Simulation summary

| compound | space group | system | theory | remark | result |
|---|---|---|---|---|---|
| an O vacancy near the interface of SiO2 on relaxed Si0.5Ge0.5(001) | - | 3.1 Å into the amorphous SiO2 from interface 1, at a site bonded to 2 Si, Fermi level at the VBM of Si0.5Ge0.5, against O2 molecules | HSE06 | one site in one model; not converged with the cell's size; not checked against measurements | formation energy of the defect with charge q = +2 8.81 eV |
| the gas-phase ligand exchange HfI4 + BCl3 → HfClI3 + BCl2I | - | - | ωB97X-D3(BJ) | - | R_Hf–I (reacting bond in reactant 1) 2.64 Å; Mayer bond order (MBO) of the reactive Hf–I bond in the first reactant 1.26; first reactant's Hirshfeld charge on hafnium 0.39 e; R_B–Cl (reacting bond in reactant 2) 1.74 Å; Mayer bond order (MBO) of the reactive B–Cl bond in the second reactant 1.33; Hirshfeld partial charge on the B atom of the second reactant 0.16 e |
| amorphous InGaZnO4 with an amorphous SiO2 overlayer (model #2) | - | added N atom (bonded to 1 H at 1.01 Å and 2 Si at 1.69 to 1.70 Å; 5.9 Å into the amorphous SiO2 from the other interface) at an O vacancy with added NH (charge 0; 6.3 Å into the amorphous SiO2 from the interface) in a stack | HSE06 | one small model of the interface | IAO partial charge on N in the ground state -1.10 e |
| amorphous Ga-Zn oxide (Ga:Zn = 5:1) | - | O atom (bonded to 2 Ga and 1 Zn; 2.49 Å from the defect) at an O vacancy (charge +2; the missing O was bonded to 3 Ga and 1 Zn; nearest metals Zn at 2.3 Å, Ga at 2.4 Å, Ga at 2.5 Å, Ga at 2.6 Å and Ga at 3.2 Å) | r²SCAN | such values missed their lab check; a learned potential made the glass; includes a lasting rearrangement of the glass | electric quadrupole coupling constant C_Q of the O-17 nucleus 5.07 MHz; asymmetry parameter of the nuclear quadrupole interaction 0.55 |
| CoSi2 | Fm-3m | cleavage through a sheet of Ni on Co sites in the (111) plane, fluorite-type structure, 2.05 Ni per nm² or 1 per 4 primitive cells of the plane, neutral cell, cut between atomic planes 1.53 Å apart, with Si outermost on both sides | r2SCAN+rVV10 on r2SCAN geometries | not checked against measurements | change in relaxed work of separation per Ni atom (bulk-to-surface segregation energy, negative if embrittling) -0.11 eV; relative change in relaxed cleavage energy compared with the pristine crystal -0.9 %; relaxed cleavage energy (sum over both faces) 3.81 J m⁻² |
| pristine ruthenium (0001) substrate | - | Cl atom (in Cl4W; bonded to W, and to Ru of the surface; one of 3 alike) of reacted WCl6 (split into Cl4W (on Ru) and 2 × Cl (on Ru)), θ = 0.99 nm⁻² | r2SCAN+rVV10 | other products may be lower | r(Cl-W) 2.39 Å; distance from adsorbate Cl to the bonded surface Ru atom 2.42 Å; vertical position with respect to the top non-H surface atom prior to adsorption 2.5 Å |
| the gas-phase reaction Hf(N(CH3)2)3Cp + cyclo[CH2SiH2CH2SiH2] → Hf(CH2SiH2CH2SiH2(cyclo[CHCHCHCHCH]))(N(CH3)2)3 | - | second reactant: a molecular model of a carbosilane ring of two Si; surface modeled: a low-k organosilicate | r2SCAN-D4//ωB97X-D3(BJ) | not checked against measurements; another of the model's groups binds in the highest saddle, which may lie too low | singlet TS enthalpy relative to isolated reactants (T = 298 K) 184.6 kJ/mol |
| unpassivated TiN(100) surface | - | reaction Si(OEt)4 → Si(OEt)3* + OEt* (dissociative adsorption), periodic surface cell, 1.16 nm² | r2SCAN+rVV10 | this method missed its lab check on barriers; a higher saddle may lie on the way; crowded by its periodic images | E_a from the adsorbed state 1.33 eV; TS energy vs. separated reactants -1.39 eV; energy barrier of the reverse step 0.64 eV; overall activation energy, largest rise from any state to a later one 1.33 eV |
| O in-diffusion saddle point for the Al termination of RuAl(100) | - | most weakly held atom of an adsorbed O layer, 5.6 atoms per nm² (4 per cell), remainder left on the surface, between the shallow (≤ 2.15 Å) and deeper (2.15–4.3 Å) minima, both lowest-energy sites | rev-vdW-DF2 | the saddle leads to a state with another adatom moved | h_O above the clean-surface top atomic plane -1.57 Å; O–Al nearest-neighbour distance 1.78 Å; O–Ru nearest-neighbour distance 1.93 Å; distance d_O–O to the nearest neighbouring O of the overlayer 4.08 Å; Bader charge on O -1.17 e |
| the aqueous cleavage of the Sc-O bond of Sc(OH)2(H2O)-OSc(OH)2(H2O) (a cluster model of Sc2O3) by H2O2 (keeping its O-O bond) | - | 3 further explicit waters, etchant at 1 mol/L, a path on which the metal first binds the new group | ωB97M-V/SMD//B3LYP-D4 | this method missed its lab check; the change with temperature is unreliable; the metal has fewer neighbors than in many solids, so may react far more easily than its film; the metal may hold too few waters; ωB97M-V's barriers on metals are below measured ones; forms with a further bridge, which can be much lower, were left out | Δ‡G at 80 °C (greatest increase from the reactants or any preceding local minimum, counting those off the path) 51.0 kJ/mol |
| pre-reaction complex of the gas-phase protolysis Ga(C2H5)2(OH) + H2O → Ga(C2H5)(OH)2 + C2H6 | - | spin multiplicity 1 | ωB97X-D3(BJ) | - | entropy relative to the separated reactants at 298 K and 1 bar -137.4 J/(mol K); Hirshfeld partial charge summed over the first reactant's atoms -0.14 e |
| C-type Sc2O3 | - | Br-on-O substitution, chemical potentials referenced to the elemental phases | HSE06 | an unsure finite-size correction; not checked against measurements | formation energy at the VBM for charge state +5 0.01 eV |
| the reaction Rh(CH2CHCH2)(CO)2* → Rh(CH2CHCH2)(CO)* + CO* on Rh(211) precovered with 7.5 CO per nm² | - | 1.07 nm² cell | optB88-vdW//rev-vdW-DF2 | the same calculation in rev-vdW-DF2 missed its lab check on clean surfaces' barriers; the layer rearranges into a higher form than its reference, and a lower one may exist | energy barrier for the surface reaction from the adsorbed initial state 0.60 eV |
| monoclinic ZrO2 | P21/c | F on O's site next to Ga on Zr's site, charge -1, spin 1/2, on the O site with 3 Zr at a mean 2.09 Å, about C1 symmetry, nucleus: O with 1 Ga at 1.92 Å and 2 Zr at 2.01 to 2.11 Å, 1.92 Å from the atom with the most spin | PBEsol on HSE06 geometries | this charge is never the stable one | ¹⁷O Fermi contact term -57.1 MHz; anisotropic ¹⁷O hyperfine coupling constant b (A∥ = a + 2b) -6.77 MHz; ¹⁷O NQCC -1.96 MHz; spin-up minus spin-down electron count in the atom's Voronoi cell 0.051 electrons |
| near-interface V_O–N defect in the o-HfO2(100)/a-SiO2 stack | - | orthorhombic HfO2 side, distance to interface 1 = 0.7 Å | HSE06 | one site in one model; a metastable level; the defect moves or rebonds away from this site; a nearby site is lower; a lower state of another sort isn't counted; includes a wider rearrangement of the stack; its depth differs with its charge; this method missed its lab check | thermodynamic transition level (+5/+4) with respect to the valence band maximum of orthorhombic HfO2 2.17 eV |
| amorphous ternary oxide containing gallium and zinc in a mole ratio of 1 to 2 | - | O atom (bonded to 2 Ga and 1 Zn at 1.85 to 1.97 Å), melt-quench model no. 6, without defects | r²SCAN | such values missed their lab check; a learned potential made the glass | electric quadrupole coupling constant C_Q of the O-17 nucleus 4.79 MHz; asymmetry parameter of the nuclear quadrupole interaction 0.70 |
| CaMgSi2O6 in the amorphous state | - | reaction Si-O + HF → Si-F + H-O of one molecule with one Si-O bond, for one 1.62 Å Si–O bond chosen for a low-energy transition state, attacked Si bonded to 4 O, leaving O bonded to 1 Si and 2 Mg at 110° and 120° to that bond | transition-state theory on r2SCAN+rVV10 | not checked against measurements; a learned potential made the glass; other bonds change too; may be several orders of magnitude too high; the search is unsure in glasses with a metal; the highest of 2 saddles; includes the molecule's move from another atom, where it may react more easily; the attacked bond doesn't fully break; no tunnelling or back reaction | log10 of the rate constant in s⁻¹ from the pre-reaction complex at 25 °C 11.5 |
| monoclinic HfO2 | P21/c, #14 | Nb-N pair (Nb_{Hf}–N_{i}), charge -1, spin 1/2, about C1 symmetry, nucleus: Hf with 7 O at 2.05 to 2.24 Å, 4.09 Å from the atom with the most spin | r2SCAN on HSE06 geometries | this charge is never the stable one | spin-up minus spin-down electron count in the atom's Voronoi cell 0.004 electrons |
| beta-Ga2O3 | - | Mg-S pair (Mg_{Ga}–S_{O}), charge +3, at a 6-fold site of Ga and a 3-fold site of O, C1 symmetry, local vibrational mode: the highest of 2, mainly a stretch of O-S | RPBE at r2SCAN's lattice | its lab check passed, but had no case like this; may lie within the host's longitudinal optical band | ω_harm 819 1/cm |
| bare NiAl(110) | - | ordered monolayer of the amine C18H39N (R-NH2 → RNH2*, R = octadecyl), 4.33 molecules per nm², 1 per cell | BEEF-vdW on rev-vdW-DF2 geometries | this kind of calculation missed its lab check; such changes were mostly too negative | work function difference (coated minus uncoated) -2.87 eV |
| C at the coincidence interface of Cu(111) with two sheets of 2H-MoS2 | - | one solute atom per 1.04 nm², matched at 19:12 surface cells, rotated by 6.6°, MoS2 strained by -0.2% and -0.2% | rev-vdW-DF2 | the same calculation in r2SCAN missed its lab check; an idealized interface, with no sites tried inside the MoS2; includes a transfer of charge that parted faces wouldn't have | Rice-Wang change in work of separation per solute atom, solute on the MoS2 fracture surface (negative if embrittling) 3.13 eV |
| acid dissociation [La(C2H3O2)(H2O)8]²⁺ ⇌ [La(C2H3O2)(OH)(H2O)7]⁺ + H⁺ in water | - | ligand, in any protonation state: acetate | LC-ωPBE-D3(BJ)/SMD//B3LYP-D4 with no outer waters and a literature proton hydration energy | the same calculation in ωB97M-V/SMD missed its lab check; the method's mean absolute error on like measurements is 4.1 log units | pK_a at 25 °C 14.3 |
| bare θ-TaN(0001), ending in Ta | - | Cl atom (in Cl2Mo; bonded to Mo) of reacted MoCl5 (split into Cl2Mo (on Ta) and 3 × Cl (on Ta)), θ = 1.12 nm⁻² | RPBE ΔSCF on r2SCAN+rVV10 geometries | not checked against measurements; the surface is metastable, as it has a lower form; other products may be lower | Cl 2p3/2 binding energy shift relative to Cl bonded to H in gas-phase HCl (work function of the adsorbate-free surface added) -4.50 eV |
| ordered In0.5Al0.5P | P-4m2, #115 | Pd-on-Al substitution | DD-RSH-CAM | - | highest stable charge q 1 e; lowest stable charge state q -2 e |
| ordered AlSb0.75As0.25 | P-43m, #215 | Ti-on-Al substitution, ordered compound, μ_i set to the pure elements | HSE06 | a hybrid suits this metal reservoir poorly; not checked against measurements | defect formation energy at mid-gap 0.66 eV; lowest-formation-energy charge state at midgap 0.00 e; formation energy at the VBM for charge state +1 0.51 eV; formation energy at the VBM for charge state 0 0.66 eV; formation energy at the VBM for charge state -1 1.70 eV |
| amorphous ternary oxide containing indium and gallium in a mole ratio of 1 to 2 | - | O atom (bonded to 2 In and 2 Ga; 2.51 Å from the defect) at an O vacancy (charge +2; the missing O was bonded to 1 In and 2 Ga; nearest metals Ga at 2.1 Å, Ga at 2.2 Å, In at 2.9 Å, In at 3.3 Å and Ga at 3.4 Å) | r²SCAN | such values missed their lab check; a learned potential made the glass | electric quadrupole coupling constant C_Q of the O-17 nucleus 1.60 MHz; asymmetry parameter of the nuclear quadrupole interaction 0.84 |
| low-cristobalite SiO2(101) (single-silanol coverage: 4.9 nm⁻²) | - | band of the O-H stretch of OH bonded to Hf (one mode per cell) at the reacting site after the step O-HfI3* + H2O → O-HfI2(OH)* + HI (earlier: HfI4 binds at O-H and loses I as HI), supercell cross-section 1.6 nm² | rev-vdW-DF2 | such values missed their lab check in r2SCAN+rVV10; the product may have lower forms | harmonic vibrational wavenumber ν̃ 3690 1/cm |
| the second transition state in the aqueous cleavage of the Si-F bond of Si(OH)3-F by OH⁻ | - | 4 further explicit waters, etchant at 1 mol/L, associative path; at this point: Si-F breaks | ωB97M-V/SMD//B3LYP-D4 | - | Si-F Wiberg bond order (bond to the leaving group) 0.25; IAO-derived charge of the silicon center 1.90 e; IAO charge on the leaving F -0.65 e |
| N1 V1 | P-6m2, #187 | vacancy-mediated Ge diffusion, replacing vanadium, with a vanadium-site vacancy as its partner | r²SCAN | not checked against measurements; a structure wasn't relaxed in its final electronic state; activation energies built on it missed their lab check | migration barrier within the (001) plane 2.62 eV; upper bound on the migration barrier for three-dimensional diffusion 3.01 eV; maximum saddle-point energy of the dopant-moving jumps, with the lowest dopant–vacancy pair as zero 0.51 eV |
| hexagonal La2O3 | - | Bi-on-La substitution, net magnetization 1 μB (q = -1), 0 μB (q = -2) | HSE06 | one charge is never the lowest (negative U); the same atoms are lower as another defect; the host also self-traps holes; such values missed their lab check | spectral width of the emission at T = 0 K (h⁺ capture, initial q = -2) 0.42 eV |
| B4 ZnO | - | Cu-Na pair (Cu_{Zn}–Na_{Zn}), charge 0, Cs symmetry, atom: the defect's Na, with 4 O as neighbours | r²SCAN | - | highest local vibrational mode (LVM) frequency with only this atom allowed to move 286 1/cm; Einstein wavenumber along the intermediate principal axis (all other atoms fixed) 279 1/cm; lowest vibrational wavenumber from the single-atom partial Hessian (all other atoms frozen) 266 1/cm |
| In2O3 in the amorphous state | - | nearest metal to an H on metal at an O vacancy holding one H (charge +1) | LAK on r2SCAN geometries | such values missed their lab check, which had only other elements; a learned potential made the glass; some sites include a lasting rearrangement of the glass | ¹¹⁵In NMR quadrupolar coupling magnitude abs(C_Q), averaged over 21 In sites 193 MHz; ¹¹⁵In nuclear quadrupole coupling constant C_Q (absolute value, minimum over 21 indium sites) 58 MHz; max abs(C_Q) for ¹¹⁵In over 21 sites where that atom is In 327 MHz; site-to-site variation in the absolute ¹¹⁵In quadrupole coupling constant C_Q (1σ, 21 indium sites) 77 MHz; mean magnitude of the nuclear quadrupole coupling constant C_Q of ¹¹⁵In over the 8 sites bonded to 4 O and 1 H 202 MHz; mean magnitude of the nuclear quadrupole coupling constant C_Q of ¹¹⁵In over the 13 sites bonded to 5 O and 1 H 188 MHz |